Calculated properties

An O atom (bonded to 2 In and 1 Zn; 2.86 Å from the defect) at an O vacancy holding one H (charge +1; as H on metal; the missing O was bonded to 3 In and 1 Zn; nearest metals Zn at 1.8 Å, In at 2.1 Å, In at 2.3 Å, In at 2.6 Å and In at 3.4 Å) in amorphous In-Zn oxide (In:Zn = 2:1) was studied in DFT (r2SCAN) (remark: such values missed their lab check; a learned potential made the glass), where its quadrupole coupling C_Q of ¹⁷O equals 5.31 MHz and its field-gradient asymmetry η equals 0.48.

a NaCl-type MgO–BeO superlattice with (110) orientation (2 and 2 cation planes in turn, stress-free, space group P1, pseudocubic axes a ≤ b, single domain at 0 K and fixed strain) was studied in DFT-LDA (remark: not checked against measurements; the rock-salt cell is probably only metastable; r2SCAN+rVV10 misses the rise in permittivity seen in real (Be,Mg)O films), where its mean static permittivity equals 9.02, its static permittivity normal to the layers equals 7.39, its static permittivity along a equals 8.69, its static permittivity along b equals 8.75 and its static permittivity along c equals 9.62.

Within DLPNO-CCSD(T)/CBS//B3LYP-D4 plus ωB97M-V/SMD solvation, the aqueous cleavage of the Si-N bond of Si(OH)3-NHBH2 (a cluster model of SiBN) by acid hydrolysis with H3O⁺ (3 further explicit waters, etchant at 1 mol/L, associative path) (remark: this method missed its lab check; probably too high, as the hydronium must stay beside the bond; ωB97M-V's Si-N barriers are far below those from measured etch rates) is found to have a Gibbs energy barrier at 25 °C (largest rise from the reactants or any minimum reached first) of 90.4 kJ/mol and a log10 of the Eyring rate per bond in s⁻¹ (25 °C, 1 mol/L of etchant) of -3.1.

Within PBE0-D3(BJ)/SMD//B3LYP-D4, the oxidative attack of H2O2 on the Ga–N bond of the GaCl2(H2O)–NH2 cluster model of GaN in water (reactants plus 3 explicit H2O, etchant conc. 1 M, multistep oxidative route) (remark: this method missed its lab check; includes the metal's uptake of water; the metal may hold too few waters) is found to have a Gibbs energy of the reactant complex relative to the separated reactants (25 °C) of 11.8 kJ/mol, a Gibbs energy of the first transition state relative to the separated reactants (Ga-O forms and 3 H transfers, 25 °C) of 58.7 kJ/mol, a Gibbs energy of the intermediate relative to the separated reactants (with the bond whole and a new group other than water on the metal, 25 °C) of 21.2 kJ/mol, a Gibbs energy of the second transition state relative to the separated reactants (Ga-O forms, N-O forms, Ga-N breaks and O-O breaks, 25 °C) of 158.3 kJ/mol and a Gibbs energy of the product complex relative to the separated reactants (25 °C) of -83.8 kJ/mol.